Simulation summary

* T′-lanthanum cuprate [I4/mmm, tetragonal]: r²SCAN electron mass (in the ab plane) 0.52 m_e
* MnFe2Ru [I4/mmm, tetragonal]: r²SCAN nearest neighbours (Fe–Fe) 2.60 Å, nearest neighbours (Mn–Ru) 2.60 Å
* Mg2NiPdGe2 [Ibam, orthorhombic]: r²SCAN resistivity times mean free path along worst axis 14.2 ×10⁻¹⁶ Ω m²
* ordered Cs1.5Rb0.5CdBr4 [P-3m1, trigonal]: r²SCAN+SOC valence spin splitting 0.00 meV, valence spin splitting coefficient α 0.00 eV Å, conduction spin splitting 0.00 meV, conduction spin splitting coefficient α 0.00 eV Å
* YRhIn2 [Cmcm, orthorhombic]: r²SCAN elastic constant (C11) 135 GPa, elastic constant (C12) 73.1 GPa, elastic constant (C13) 96.0 GPa, elastic constant (C22) 131 GPa, elastic constant (C23) 77.2 GPa, elastic constant (C33) 112 GPa
* yttrium nickelate [R-3c, rhombohedral]: r²SCAN+U interband ε2 (3 eV) 2.4, interband ε2 (5 eV) 1.7
* Sr3P2 [P-3m1]: HSE06 computed least direct gap 1.82 eV, computed band gap with spin-orbit coupling 1.36 eV
* NiPdGaAl [F-43m]: r²SCAN unscreened plasma energy of free electrons 7.68 eV, lowest plasmon 17.06 eV, plasmonic quality −ε1/ε2 at 633 nm 0.17, sunlight absorbed by an opaque piece 35 %, daylight through a 10 nm film 50 %, mean interband ε2 from 800 to 2500 nm 1.7
* V4Ru5Cu [P4/mmm, tetragonal]: r²SCAN resistivity times mean free path along worst axis 45.8 ×10⁻¹⁶ Ω m², spin polarisation of current 5 %
* AgBiSn2Se4 [P2/m, monoclinic]: r²SCAN+rVV10 interband ε2 (0.5 eV) 12, interband ε2 (0.75 eV) 18, interband ε2 (1 eV) 32, interband ε2 (1.25 eV) 33, interband ε2 (1.5 eV) 39, interband ε2 (2 eV) 29
* MnPd7 [Fm-3m, cubic]: r²SCAN field gradient Vzz (Mn) 0.00 ×10²¹ V/m²
* UOIBr [Pc, monoclinic]: r²SCAN+rVV10 computed band gap 0.5 eV
* BaCu3Si [P4/nmm, tetragonal]: r²SCAN (remark: metallic, and in good metals electrons carry most of the heat) bulk over shear modulus 2.43, longitudinal sound speed 4.08 km/s, transverse sound speed 2.10 km/s, mean sound speed 2.36 km/s, Debye temperature 263 K, minimum lattice thermal conductivity 0.65 W/(m K)
* AgCuHgSnTe4 [I-4]: r²SCAN+rVV10 bulk over shear modulus 2.98, longitudinal sound speed 3.25 km/s, transverse sound speed 1.56 km/s, mean sound speed 1.76 km/s, Debye temperature 166 K, minimum lattice thermal conductivity 0.36 W/(m K)
* WO3 [Pbcm]: GW (G₀W₀@r²SCAN) computed least direct gap 2.84 eV, quasiparticle weight at valence top 0.73, quasiparticle weight at conduction bottom 0.79, computed band gap with spin-orbit coupling 2.73 eV, computed least direct gap with spin-orbit coupling 2.75 eV [experimental value: WO3 (P21/c): smallest direct gap = 3.5 eV (direct optical gap, photoelectrochemical), band gap = 2.8 eV (n-type)]
* V2CrB2 [P4/mbm, tetragonal]: r²SCAN colour CIELAB (L*) 78, colour CIELAB (a*) 2, colour CIELAB (b*) 0.00, colour CIELAB (C*) 2